Computed values

Formula  Space group  Case  Theory  Mean distance to the nearest neighbour [Å]  Distance between the film's outermost nuclei [Å]  Shortest distance between two atoms [Å]
HfNbAlC  P-3m1, trigonal  (11-20) slab, 4.8 Å thick  DFT-PBE  2.296  3.170  2.107
InAl2P2As  P3m1, trigonal  (11-20) slab, 6.0 Å thick  DFT-PBEsol  2.394  4.636  2.332
zinc-blende InBi  -  (110) slab, 9.7 Å thick  DFT-PBE  2.951  7.934  2.942
rock-salt ScN  Fm-3m, cubic  (001) slab, 20.3 Å thick  DFT-PBE  2.226  17.94  2.181